Simulation summary

* KBi2SbO6 in R3, neutral Bi monovacancy (site 1 of 2), 40-atom cell, μ_i = μ_i(pure element): AM05 (remark: doubtful: it includes the strain energy of another functional's geometry) defect formation energy 4.9 eV
* RuPtNi2Al4 in P4/mmm, neutral Ni vacancy (site 1 of 2), 32-atom cell, from the pure elements: DFT-r2SCAN defect formation energy 0.7 eV
* K2YSbS4 in P2/m, neutral S monovacancy (next to 2 Sb and 1 Y), 32-atom cell, μ_i = μ_i(pure element): DFT-PBEsol defect formation energy 2.7 eV
* cotunnite-type CaH2 in Pnma, neutral He interstitial, 24-atom cell, Ca-rich: DFT-PBEsol defect formation energy 1.4 eV